Computed values

Cu4S5 (I-42m) by r²SCAN+rVV10 => bulk modulus 97 GPa